First-principles data

| Crystal | Symmetry | Case | Method | Remark | Result |
|---|---|---|---|---|---|
| amorphous InGaZnO4 (cooled at 3 K/ps) | - | O atom (bonded to 1 In and 2 Ga; to 2 In and 2 Ga without the defect; 3.24 Å from the defect) at an O vacancy holding one H (charge +1; as H on metal; the missing O was bonded to 3 Ga; nearest metals Ga at 1.6 Å, Ga at 2.1 Å, Ga at 2.7 Å, Ga at 2.8 Å and In at 3.3 Å) | DFT-r2SCAN | such values missed their lab check; a learned potential made the glass; includes a lasting rearrangement of the glass | ¹⁷O quadrupole coupling C_Q (eQV_zz/h) 3.44 MHz; asymmetry parameter η of the electric field gradient tensor 0.35 |
| initially unpassivated TiN(100) with fluorine adsorbed to an areal density of 1.4 atoms/nm² | - | periodic surface cell, 0.71 nm² in area | r2SCAN+rVV10 | from a provisional projection | back-bond strength as mean ICOHP before modification, Ti–N bonds that stay intact at surface Ti bonding to 1 added F -3.51 eV; mean ICOHP of remaining titanium–nitrogen back bonds after the modification at surface Ti attached to 1 added F -2.97 eV |
| monoclinic HfO2 | P21/c | Zr on Hf's site next to a vacancy of O, on the O site with 3 Hf neighbours at a mean 2.08 Å, net spin 0 μB at charge +2 and 1 μB at charge +1 | DFT-r2SCAN | the host also self-traps holes; such energies were too low in their lab check | vertical luminescence energy for valence-band hole capture, initial defect charge +1 1.63 eV; vertical valence-band-to-defect transition energy, initial charge +2 3.90 eV |
| a single Mo adatom on Si(100)-(2×1), with one H on each dimer atom | - | - | rev-vdW-DF2 | the same calculation in r2SCAN+rVV10 missed its lab check on barriers; the adatom is metastable, as it's lower once it enters or rearranges the surface; it may sink or react before it hops; it lies within the top layers, so is no ordinary adatom; assumes that the spin changes freely along the path | E_a for hopping along the fast-diffusion direction 1.195 eV |
| zinc oxide | - | V_{O} center, charge 0, atom: O with 4 Zn at 1.96 to 1.98 Å, 5.2 Å from the defect | HSE06 ΔSCF on r2SCAN geometries | such values missed their lab check | O 1s core-level shift relative to the perfect crystal 0.03 eV |
| isolated Fe atom on substrate-free 1T-HfSe2 single layer with a cross-layer Se vacancy pair on nearest-neighbour top and bottom sites | - | at the relaxed adatom position | r2SCAN+rVV10 | this method missed its lab check | vertical distance from the sheet midplane 1.25 Å |
| normal As–As bond in the vicinity of the In0.5Ga0.5As(001)/Al2O3 interface (In0.5Ga0.5As with As termination) | - | 1.2 Å into the In0.5Ga0.5As from interface 1, the upper As-terminated (001) face of In0.5Ga0.5As against Al2O3, total charge 0, reaction: among the atoms of As-As + H2O, a step that breaks As-Al and O-H and forms As-H | RPBE + transition-state theory with a kT/h prefactor | one path at one site in one model; a more direct path may be much lower; not checked against measurements | order of magnitude, log10(k/s⁻¹), of the forward rate with zero-point vibrational energy correction at 125 °C 9.4; order of magnitude, log10(k/s⁻¹), of the forward rate with zero-point vibrational energy correction at 400 °C 11.0; common logarithm of the zero-point-corrected back-reaction rate in s⁻¹ at 125 °C 1.4; common logarithm of the zero-point-corrected back-reaction rate in s⁻¹ at 400 °C 6.4 |
| YAl3N4 | Cm, no. 8 | P_{N} center, alloy with ordered site occupancy, 2a crystallographic site with 4 adjacent aluminum atoms, 2.02 Å away on average, μ_i set to the energy per atom of each pure element | r2SCAN with HSE06 band edges | not checked against measurements | defect formation enthalpy with the Fermi energy at midgap 0.81 eV; stable charge state q at midgap E_F 0.00 e |
| amorphous indium gallium zinc oxide (In:Ga:Zn = 1:2:1 in atomic ratio) with interstitial oxygen | - | charge state q = -1, O with Ga neighbors at 1.85 Å, 1.86 Å and 1.89 Å | DFT-r2SCAN | a learned potential made the glass | net atomic charge of that O from Bader analysis -1.25 e |
| pristine Ru(0001) | - | full inhibitor layer of benzotriazole (bound by benzotriazole → C6H5N3*), grafting density 1.9 molecules/nm², 1.57 nm² simulation cell | r2SCAN+rVV10 | - | mean d(C-Ru) of the bonds to the surface 2.31 Å; mean d(N-Ru) of the bonds to the surface 2.07 Å; mean Q_Bader of a molecule's largest adsorbed fragment -1.53 e; change in the cell's dipole moment from the uninhibited surface (positive if its positive end points outward) 1.16 e Å |
| Sr3Ti2O7 (Ruddlesden-Popper) | - | (001) layer biaxially strained by +1%, I4/mmm space group | r2SCAN+rVV10 | not checked against measurements | effective number of nearest neighbors around Ti 6; max. Ti displacement from ideal site 0.04 Å; max. O displacement from ideal site 0.05 Å |
| Cl(ads) on Mo(321) | - | - | RPBE//rev-vdW-DF2 | the same calculation in rev-vdW-DF2 missed its lab check | binding energy to the surface (negative if bound) -4.27 eV; formation energy ΔE_f with respect to gaseous HCl and H2 -2.07 eV |
| Ga2O3 in the amorphous state | - | O atom (neighbours Ga at 1.83 Å (which has 4 O), Ga at 1.87 Å (5 O), Ga at 2.21 Å (5 O); 2.31 Å from the defect) at interstitial H (charge 0; as unbonded H; nearest metals Ga at 2.4 Å, Ga at 2.4 Å, Ga at 2.5 Å, Ga at 2.7 Å and Ga at 3.0 Å) | LAK on r2SCAN geometries | a learned potential made the glass; this form is never the stable one in HSE06 | s-like net spin within the atom's PAW radius 0.004 electrons; on-site p spin magnetisation within the PAW radius 0.061 electrons |
| Rh/MgO(100) (single adatom, bare surface) | - | no chemical reaction with the support | DFT-PBEsol | the same calculation in r2SCAN+rVV10 missed its lab check | E_b = E_slab + E_atom − E_slab+atom 1.97 eV |
| the reaction MoCl4* + Si* → MoCl3* + SiCl* on Si-terminated tetragonal MoSi2(112) | - | - | rev-vdW-DF2 | this method puts whole depositions too far uphill; the surface itself rearranges | reaction energy E_rxn, non-interacting separate adsorbates -1.53 eV |
| second transition state in the aqueous cleavage of the Si-O bond of Si(CH3)2F-OSiH3 (a cluster model of a low-k organosilicate) by water | - | 3 further explicit waters, in pure water, associative path; at this point: Si-O breaks and H transfer | ωB97M-V/SMD//B3LYP-D4 | - | Si-O Wiberg bond order (bond to the leaving group) 0.38; q_IAO(central Si) 1.71 e; intrinsic atomic orbital (IAO) charge of the departing oxygen -0.96 e |
| CCHCHC(C)CHC adsorbed on Ir(111) | - | - | optB88-vdW//rev-vdW-DF2 | the same calculation in rev-vdW-DF2 missed its lab check | formation energy ΔE_f with respect to gaseous CH4 and H2 7.42 eV |
| gas-phase ion-pair formation e⁻ + Me2SO → CH3S(O)CH2⁺ (rearranged) + H⁻ + e⁻ | - | parent molecule: dimethyl sulfoxide | CCSD(T)//ωB97X-D3(BJ) | not checked against measurements | 0 K thermochemical threshold energy 10.81 eV |
| cubic boron arsenide | - | Si_{B} center, chemical potentials referenced to the elemental phases | r2SCAN with HSE06 band edges | not checked against measurements | defect formation enthalpy with the Fermi energy at midgap 1.69 eV; stable charge state q at midgap E_F 1 e |
| amorphous 2:1:2 indium-gallium-zinc oxide | - | In atom (bonded to 5 O and 1 H; to 6 O without the defect; 2.13 Å from the defect) at an O vacancy holding one H (charge -1; as H on metal; the missing O was bonded to 2 In and 2 Zn; nearest metals Zn at 2.0 Å, In at 2.1 Å, In at 2.3 Å, Zn at 2.4 Å and Ga at 2.7 Å) | LAK on r2SCAN geometries | such values missed their lab check, which had only other elements; a learned potential made the glass; it may ionize in a larger cell; metals trap two of the electrons, and in HSE06 such forms are almost never as stable as charge +1 | ¹¹⁵In nuclear quadrupole coupling constant (C_Q) 138 MHz |
| alpha-quartz silica | - | Na_{i}-C_{O}, charge -1, atom: Na with 5 O at 2.14 to 2.61 Å and 1 Si at 2.74 Å, part of the defect | r2SCAN ΔSCF | such values missed their lab check, which had only other elements | Na 1s binding energy minus that of interstitial sodium in charge state +1 -2.60 eV; Na 1s BE shift due to initial-state effects, relative to the Na_i defect at q = +1 -2.52 eV; final-state relaxation contribution to the Na 1s BE shift (reference: Na interstitial at charge +1) -0.08 eV |
| interstitial O near the interface of amorphous HfO2 on amorphous SiO2 | - | 1.8 Å into the amorphous HfO2 from interface 2, bonded to 4 Hf at charge +2, bonded to 2 Hf + 1 Si at charge -2 | DFT-HSE06 | one site in one model; a metastable level; includes a wider rearrangement of the stack; the defect moves or rebonds away from this site; not converged with the cell's size; its depth differs with its charge; this method missed its lab check | (-1/-2) charge transition level above the VBM of amorphous HfO2 1.09 eV; (-1/-2) charge transition level below the CBM of amorphous HfO2 4.47 eV; (-1/-2) charge transition level above the VBM of amorphous SiO2 1.58 eV; (-1/-2) charge transition level below the CBM of amorphous SiO2 5.89 eV |
| amorphous HfO2 on an amorphous Al2O3 substrate | - | Hf atom (bonded to 5 O at 2.02 to 2.46 Å and 1 Hf at 3.43 Å; 1.7 Å from the defect's centre; 4.4 Å into the amorphous HfO2 from the interface) at an O vacancy (charge 0; 3.1 Å into the amorphous HfO2 from the interface) in a stack | r2SCAN ΔSCF on HSE06 geometries | atoms' shifts narrowly missed their lab check; one small model of the interface; the frozen core made Hf's shifts 21% too large in test molecules | Hf 4f chemical shift relative to the same atom in the absence of the defect -0.42 eV |
| disilicon dinitride oxide | Cmc2_1, no. 36 | V_{Si} center, defect charge of -4 | DFT-r2SCAN | such values missed their lab check; the frozen core may make Si's shifts 10 to 20% too large | initial-state chemical shift of the silicon 2p binding energy for one atom 0.5 Å from the centre of the defect, referenced to the perfect lattice -3.43 eV; initial-state Si 2p BE shift vs. pristine bulk (one atom at 2.7 Å from the defect center, lower-valued of 2 distinct environments there) -3.65 eV; initial-state chemical shift of the silicon 2p binding energy, referenced to the perfect lattice, for the atom with the higher value of 2 distinct kinds lying 2.7 Å from the centre of the defect -3.40 eV; initial-state chemical shift of the silicon 2p binding energy for one atom 3.3 Å from the centre of the defect, referenced to the perfect lattice -2.22 eV; initial-state chemical shift of the silicon 2p binding energy for one atom 3.4 Å from the centre of the defect, referenced to the perfect lattice -1.98 eV; initial-state chemical shift of the silicon 2p binding energy for one atom 3.8 Å from the centre of the defect, referenced to the perfect lattice -3.23 eV |
| 180° polarization domain wall on the (110) plane of orthorhombic Hf0.5Zr0.5O2 (space group No. 29, Pca2_1) | - | with the tetragonal pattern kept and the polar layers shifted by half a cell, cations ordered in planes that alternate along a | DFT-PBEsol | not checked against measurements | areal energy density of the domain wall 372.9 mJ/m²; barrier for rigid one-step wall motion, O staying in its cation tetrahedron 26.5 mJ/m²; change of P across the DW, with O remaining inside its cation tetrahedron 109.0 μC/cm² |
| [Ru(H2O)6]³⁺(aq) + C4H4NO2⁻(aq) ⇌ [Ru(C4H4NO2)(H2O)5]²⁺(aq) + H2O | - | ligand, in any protonation state: succinimidate | r2SCAN-D4/SMD//B3LYP-D4 with no outer waters | the same calculation in ωB97M-V/SMD missed its lab check; the method's mean absolute error on like measurements is 8.8 log units | log stability constant (log₁₀ K) at 25 °C 25.9 |
| amorphous In-Ga-Zn oxide (In:Ga:Zn = 1:1:4) | - | O atom (of a hydroxyl; neighbours Ga at 1.99 Å (which has 5 O), Zn at 2.01 Å (4 O), Zn at 2.18 Å (5 O); H at 0.979 Å; 0.98 Å from the defect) at interstitial H (charge +1; as a hydroxyl; nearest metals Zn at 2.4 Å, Ga at 2.5 Å, Zn at 2.7 Å, Zn at 2.7 Å and Zn at 2.7 Å), 1 eV broadening, energy scale calibrated to ZnO's measured peak | LAK with a full core hole on r2SCAN geometries | such values missed their lab check; a learned potential made the glass; includes a lasting rearrangement of the glass | E_onset (O K-edge, σ = 0.25 Mb) 533.76 eV; centroid energy of the O K-edge absorption spectrum between 528 and 548 eV 539.86 eV; location of the 1st of 2 maxima in the O K-edge absorption cross-section 536.1 eV; energy of the 2nd of 2 maxima in the oxygen K-edge X-ray absorption spectrum 539.4 eV |
| hydroxyl-covered (0001) face of alpha-Al2O3 with 15.3 bridged OH groups/nm² | - | band of the bend of OH bonded to two Al (the highest in wavenumber of 3 such; one mode per cell) at the reacting site before the step O-H* + SiCl4 → O-SiCl3* + HCl, computational cell 1.4 nm² in area | DFT-PBEsol | not checked against measurements | infrared intensity per cell for polarization perpendicular to the surface 2.3 km/mol |
| orthorhombic ScRuSi | - | J ∥ [001] on (110), single crystal, Fuchs-Sondheimer-type diffuse surfaces with p = 0 | r2SCAN + a Boltzmann size-effect model | not checked against measurements; its bulk resistivity comes from a calculation that missed its lab check | resistivity at 295 K for a film thickness of 5 nm 80.5 micro-ohm cm; resistivity at 295 K for a film thickness of 10 nm 74.3 micro-ohm cm; resistivity at 295 K for a film thickness of 20 nm 71.4 micro-ohm cm |
| polar orthorhombic (Pca2_1) Hf0.5Zr0.5O2, La on 3.12% of cation sites, Ga on 3.12% of cation sites, compensating O vacancies on 1.56% of O sites | - | zero stress, one Hf15Zr15LaGaO63 SQS supercell, best unconstrained minimum-energy path found for switching 32 f.u. | r2SCAN+rVV10 | not checked against measurements; the saddle is unconfirmed | switching barrier E_b 32.5 meV per formula unit |
| gas-phase electron-impact dissociative ionization MoHF4 + e⁻ → F⁺ + MoHF3 + 2e⁻ | - | - | ωB97M-V//ωB97X-D3(BJ) | not checked against measurements | 0 K thermochemical threshold energy 21.22 eV |
| H-covered Si(001)-2×1, with one Ge atom just under the site | - | reaction Ge2H6(g) + H* → GeH3* + GeH4(g) (exchange with a surface group; the molecule's Ge atom gives one of its own H atoms to the leaving group, and takes the surface's) at a surface Si atom, slab model with a 2.36 nm² lateral cell | r2SCAN+rVV10 | the saddle covers only part of the step | zero-point energy correction to the activation energy from the adsorbed state -0.10 eV; zero-point correction to E_TS, with the separated reactants as the zero of energy -0.07 eV |